DFT results

Calculations on V_As near the interface of coherently strained Al0.25Ga0.75As on GaAs(001) (5.0 Å into the Al0.25Ga0.75As from interface 1, at a site bonded to 1 Al + 3 Ga) with HSE (remark: one site in one model; a metastable level; includes a wider rearrangement of the stack; not converged with the cell's size; this method missed its lab check; includes rebonding) yield a defect level above the GaAs VBM for a change of charge from -1 to -2 with atoms frozen in the initial-state geometry of 1.58 eV, an E_rel (q: -1 → -2, after the vertical transition) of 0.40 eV, a defect level above the GaAs VBM for a change of charge from -2 to -1 with atoms frozen in the initial-state geometry of 0.73 eV, an E_rel (q: -2 → -1, after the vertical transition) of 0.46 eV and an offset ΔQ of the potential energy minima in the configuration coordinate diagram, -1/-2 of 11.1 amu^½ Å. Calculations on a Ga vacancy in the interface region of an Al2O3 overlayer on Ga-terminated GaAs(001) (9.0 Å into the GaAs from interface 2, the lower cation-terminated (001) face of GaAs against Al2O3, at a site bonded to 4 As) with HSE (remark: one site in one model; a metastable level; this method missed its lab check) yield a defect level above the GaAs VBM for a change of charge from -1 to -2 with atoms frozen in the initial-state geometry of 0.56 eV, an E_rel (q: -1 → -2, after the vertical transition) of 0.18 eV, a defect level above the GaAs VBM for a change of charge from -2 to -1 with atoms frozen in the initial-state geometry of 0.25 eV, an E_rel (q: -2 → -1, after the vertical transition) of 0.14 eV and an offset ΔQ of the potential energy minima in the configuration coordinate diagram, -1/-2 of 3.0 amu^½ Å.